Compound & Space group & Case & Functional & Remark & Result \\
\hline
aluminum-substituted tetragonal ZrO2 (P42/nmc) with a cation doping level of 12.5%, a compensating vacancy concentration of 3.12% of O sites and sequential dopant filling of adjacent cation layers parallel to (010) of the ferroelectric phase & - & Zr28Al4O62 supercell, zero stress & r2SCAN+rVV10 & not checked against measurements & mean optical permittivity 4.86 \\
amorphous indium gallium oxide with an atomic In:Ga ratio of 2:1 & - & O atom (bonded to 2 In and 2 Ga at 1.90 to 2.46 Å), defect-free, melt-quenched sample 2 & LAK on r2SCAN geometries & such values missed their lab check; a learned potential made the glass & quadrupole coupling C_Q of ¹⁷O -3.84 MHz \\
dimolybdenum nitride (Mo2N) & I41/amd & W diffusing by the vacancy mechanism, substituting for Mo, as a complex with a vacant Mo site & PBEsol on r2SCAN geometries & the same calculation in r2SCAN missed its lab check; the host's order may not be its lowest; the perfect host can distort, which makes this less sure; may not be converged with the cell's size; a lower path may be missing & activation energy of diffusion at a fixed vacancy concentration 2.87 eV \\
[WO3(C2H4NO2)(OH)]²⁻ anion in water & - & distorted octahedral, singlet, ligand bound by 1 amine N and 1 carboxyl O; ligand, in any protonation state: glycinate & ωB97M-V/SMD//B3LYP-D4 with no outer waters & - & Wiberg bond order from W to the ligand's carboxyl O 0.28; Wiberg bond order from W to the ligand's amine N 0.26; lowest Wiberg bond order from W to oxo 1.36; highest Wiberg bond order from W to oxo 1.44; Wiberg bond order from W to hydroxide 0.51 \\
decomposition of surface-bound SiI3 to SiI2* and I* on Ru/Si-terminated CsCl-type RuSi (110) & - & - & harmonic transition-state theory on RPBE//rev-vdW-DF2 & - & log10 of the forward rate constant in s⁻¹ (200 °C) 7.8; log10 of the forward rate constant in s⁻¹ (300 °C) 8.6; log10 of the forward rate constant in s⁻¹ (400 °C) 9.3; log10 of the backward rate constant in s⁻¹ (300 °C, per site at unit coverages) 10.6 \\
stack of two MoSSe monolayers with opposing dipoles (S-Mo-Se/Se-Mo-S) in the AbA BcB arrangement & - & planes listed from the bottom, A/B/C for anions, doped via symmetric top and back gates, Fermi-Dirac smearing of 300 K, coordinates frozen, lower vacuum potential subtracted from upper, both extrapolated to halfway between the outermost atoms & rev-vdW-DF2 with spin-orbit coupling & the same calculation in r2SCAN+rVV10 missed its lab check & electrostatic potential step with 3×10¹³ electrons per cm² -17.7 mV \\
Al(CH3)F2 on the (111) surface of molybdenum & - & - & detailed balance with unit sticking on optB88-vdW//rev-vdW-DF2 & the same calculation in rev-vdW-DF2 missed its lab check on binding energies & log10 of the desorption rate constant in s⁻¹ (200 °C) -12.7; log10 of the desorption rate constant in s⁻¹ (300 °C) -7.4; log10 of the desorption rate constant in s⁻¹ (400 °C) -3.6 \\
alpha-aluminum oxide & R-3c & H–H complex (H_i–H_i), charge 0, Ci symmetry, local vibrational mode: the highest of 5, mainly a stretch of H-H & r2SCAN & - & harmonic wavenumber 4741 cm-1; harmonic wavenumber (D in place of H at both of the defect's H) 3354 cm-1 \\
first intermediate in the aqueous cleavage of the Si-N bond of Si(NH2)3-N(SiH3)2 (a cluster model of silicon nitride) by HF2⁻ with NH4⁺ & - & 3 further explicit waters, etchant at 1 mol/L, its parts already together, associative path; at this point: adduct & ωB97M-V/SMD//B3LYP-D4 & - & Si-N Wiberg bond order (bond to the leaving group) 0.69; intrinsic atomic orbital charge on the central Si 1.75 e; intrinsic atomic orbital charge on the leaving N -1.33 e; Si-F Wiberg bond order (new bond) 0.47 \\
transition state of the gas-phase ligand exchange Ir(acac)(CO)2 + SiH2Cl2 → IrCl(CO)2 + SiH2ClOC(CH3)(CHC(CH3)(O)) & - & singlet path, step 1 of 2; acac: acetylacetonate & ωB97X-D3(BJ) & - & Ir-O distance (bond that the reaction breaks) 2.08 Å; Ir-O Mayer bond order (bond that the reaction breaks) 0.41; Si-Cl distance (bond that the reaction breaks) 2.16 Å; Si-Cl Mayer bond order (bond that the reaction breaks) 0.86; Ir-Cl distance (bond that the reaction forms) 2.50 Å; Ir-Cl Mayer bond order (bond that the reaction forms) 0.38 \\
reaction Pt(MeCp)(CH3)3* + H* → Pt(CH3)3* + MeCpH* on Si-terminated PtSi(011) (axes b < a < c) & - & MeCpH: 1-methylcyclopentadiene & harmonic transition-state theory on r2SCAN+rVV10//rev-vdW-DF2 & the same calculation in rev-vdW-DF2 missed its lab check on barriers; the saddle is only one stage's, and another may be higher; a much lower path may exist; DFT didn't follow the whole path & log10 of the forward rate constant in s⁻¹ (200 °C, per site at unit coverages) -4.1; log10 of the forward rate constant in s⁻¹ (300 °C, per site at unit coverages) -1.3; log10 of the forward rate constant in s⁻¹ (400 °C, per site at unit coverages) 0.6; log10 of the backward rate constant in s⁻¹ (300 °C, per site at unit coverages) -20.3 \\
β-phase Si3N4(0001) covered by 6.0 OH and 6.0 NH per nm² & - & reaction O-H* + Hf(NEtMe)4 → O-Hf(NEtMe)3* + HNEtMe (Hf(NEtMe)4 = tetrakis(ethylmethylamido)hafnium), A = 1.50 nm², P = 10 Pa & transition-state theory on r2SCAN+rVV10 & this method missed its lab check on sticking probabilities; an upper limit; no saddle was found; the slab has a lower form & log10 of the reaction probability per collision (250 °C) 0.0 \\
substitutional Si at the Al site in amorphous Al2O3 between two Mo(110) electrodes & - & 4-fold O-coordinated site in a-Al2O3, 3.1 Å from the electrode's outermost plane at interface 1, 8.9×10¹³ cm⁻² & r2SCAN & one site in one model; only its sign was checked against measurements & shift of the electron barrier (positive if the effective work function rises) -0.31 eV \\
S substituting for Si at the (011) twin boundary in MnP-type NiSi & - & 3.01 solute atoms per nm² & PBEsol + Landauer transport & the same calculation in r2SCAN missed its lab check on pure metals' clean boundaries; may not be converged & specific resistance added to the clean boundary's 0.18 fΩ m²; specific resistance 1.96 fΩ m²; mean electron reflection probability 52.7 %; Landauer conductance per area 0.2694 ×10¹⁵ S/m² \\
BPSG (Si28B6P4O75 model, Si:B:P = 14:3:2) & - & reaction Si-O + HF → Si-F + H-O of one molecule with one Si-O bond, single site chosen for a low-energy product: bond length 1.61 Å, Si under attack bound to 4 O, departing O bound to 1 B and 1 Si with a bond angle of 130° & PBE0-D3(BJ) on r2SCAN+rVV10 geometries & barely checked against measurements; the glass is a bond-switching model; probably about 0.2 eV too low, to judge by coupled cluster on molecules & transition-state energy (relative to the free gas and the empty glass) 1.29 eV; activation barrier (from the molecule's lowest state beside the bond) 1.46 eV \\
HfZrO4 & Pc & interstitial H next to interstitial O, polar orthorhombic phase, Hf and Zr in alternate (001) planes, charge 0, spin 1/2, about C1 symmetry, nucleus: O with 1 O at 2.05 Å, 2 Zr at 2.10 to 2.16 Å and 1 Hf at 2.20 Å, 2.05 Å from the atom with the most spin & r2SCAN on HSE06 geometries & this charge is never the stable one & quadrupole coupling eQVzz/h of ¹⁷O -5.31 MHz; net spin on the atom (in its Voronoi cell) 0.405 electrons \\